Calculations on orthorhombic EuMn2O5 (No. 55) with r2SCAN+U yield a Eu 5d orbital occupancy per atom of 1.1, a europium 5d band centre (filled states only, Fermi level at zero) of -3.68 eV, a Eu 4f orbital occupancy per atom of 6.2, a europium 4f band centre (filled states only, Fermi level at zero) of -1.23 eV, a Mn 3d orbital occupancy per atom of 4.8 and a manganese 3d band centre (filled states only, Fermi level at zero) of -4.00 eV. With DFT (r2SCAN), we obtain for orthorhombic Sr2Rh3Ge5 (No. 72) an orbital-resolved DOS at EF for Sr 4d (eV⁻¹ per Sr atom) of 0.30, an orbital-resolved DOS at EF for Rh 4d (eV⁻¹ per Rh atom) of 0.55, an orbital-resolved DOS at EF for Ge 4s (eV⁻¹ per Ge atom) of 0.037 and an orbital-resolved DOS at EF for Ge 4p (eV⁻¹ per Ge atom) of 0.32. With DFT (r2SCAN), we obtain for NbRhAuZn (P4mm) a Bader volume averaged over Nb sites of 13.8 Å3, a Bader volume averaged over Rh sites of 17.0 Å3, a Bader volume averaged over Au sites of 19.9 Å3 and a Bader volume averaged over Zn sites of 11.2 Å3. With DFT (r2SCAN), we obtain for monoclinic Sr2AgSn2 (No. 12) a shear modulus of 26.9 GPa, a Young's modulus of 66.2 GPa, a Poisson's coefficient ν of 0.23, a ρ_calc of 5.69 g cm⁻³, a hydrostatic bulk modulus of 40.2 GPa and an elastic anisotropy (universal index) of 0.12. Calculations on monoclinic Ti2PdSi2 (No. 12) with DFT (r2SCAN) yield an orbital-resolved DOS at EF for Ti 3d (eV⁻¹ per Ti atom) of 1.08, an orbital-resolved DOS at EF for Pd 4d (eV⁻¹ per Pd atom) of 0.18 and an orbital-resolved DOS at EF for Si 3p (eV⁻¹ per Si atom) of 0.12. With hybrid DFT (HSE06), we obtain for orthorhombic MgVF4 (No. 65) a calculated min. direct gap of 4.05 eV. Calculations on monoclinic LaCe2AcN4 (No. 10) with DFT (r2SCAN) yield an average La Bader charge of 1.68 e, an average Ce Bader charge of 1.86 e, an average Ac Bader charge of 1.78 e and an average N Bader charge of -1.80 e. Calculations on rhombohedral Co2Ti3W(PO4)6 (No. 146) with r2SCAN+U yield a depth of the opposite-spin VBM below the overall VBM of 2.47 eV and an onset of opposite-spin states above the bottom of the conduction band of 0.09 eV. With r2SCAN+rVV10, we obtain for tetragonal KPdPS4 (No. 136) a valence-band separation Ev1 − Ev2 of 0.00 eV. With r2SCAN+rVV10, we obtain for monoclinic Sn4SiSe6 (No. 9) an energy above hull (E_hull) of 105 meV/atom, an atomization energy per atom of 3.55 eV/atom, a ρ_calc of 4.88 g cm⁻³ and a SOC-corrected formation energy of -0.372 eV/atom. With hybrid DFT (HSE06), we obtain for orthorhombic NaCu2NbS4 (No. 40) a calculated energy gap of 2.69 eV. With DFT (r2SCAN), we obtain for tetragonal Sr3Mg4 (No. 139) an orbital-resolved DOS at EF for Sr 4d (eV⁻¹ per Sr atom) of 0.92. With DFT (r2SCAN), we obtain for Ba6AmCl2F12 (P-6) an energy separation to the next valence band of the same spin of 0.00 eV. Calculations on Sc4MgAg (P4/mmm) with DFT (r2SCAN) yield a 11 component of the elastic stiffness tensor in Voigt notation of 105 GPa, a 12 component of the elastic stiffness tensor in Voigt notation of 28.6 GPa, a 13 component of the elastic stiffness tensor in Voigt notation of 51.7 GPa, a 33 component of the elastic stiffness tensor in Voigt notation of 67.2 GPa, a 44 component of the elastic stiffness tensor in Voigt notation of 53.4 GPa and a 66 component of the elastic stiffness tensor in Voigt notation of 30.7 GPa. Calculations on MgIr4Ga3 (R-3m) with DFT (r2SCAN) yield a maximum ρλ over the transport axes of 21.5 ×10⁻¹⁶ Ω m². With DFT (r2SCAN), we obtain for tetragonal Fe5CoRh2 (No. 139) a 11 component of the elastic stiffness tensor in Voigt notation of 366 GPa, a 12 component of the elastic stiffness tensor in Voigt notation of 105 GPa, a 13 component of the elastic stiffness tensor in Voigt notation of 152 GPa, a 33 component of the elastic stiffness tensor in Voigt notation of 313 GPa, a 44 component of the elastic stiffness tensor in Voigt notation of 131 GPa and a 66 component of the elastic stiffness tensor in Voigt notation of 90.4 GPa.